| crystal | case | theory | TS bond length of the new H-N bond [Å] | TS bond length of the new Ta-N bond [Å] | TS bond length of the scissile N-H bond [Å] | TS bond length of the scissile Ta-N bond [Å] | lower bound on the imaginary frequency of the transition state [cm⁻¹] |
|---|---|---|---|---|---|---|---|
| β-Si3N4(0001) with 6.0 NH2 and 6.0 NH per nm² | reaction N-Ta(NtBu)(NEt2)2* + N2H4 → N-Ta(NtBu)(NEt2)(NHNH2)* + HNEt2 (co-reactant's ligand exchange; following N-H* + Ta(NtBu)(NEt2)3 → N-Ta(NtBu)(NEt2)2* + HNEt2; the grafted Ta is bonded to one NH of the surface), 1.50 nm² cell | r2SCAN+rVV10 | 1.34 | 2.25 | 1.24 | 2.27 | 1106 |